Simulation summary

Task: estimate the r2SCAN+rVV10 result for Ac2TmCs3Se6 in C2/m, monoclinic.
Answer: electron effective mass m$_e$* along the b direction 0.49 m_e, conduction-band effective mass along the bc-plane normal 0.50 m_e and electron effective mass along c 0.59 m_e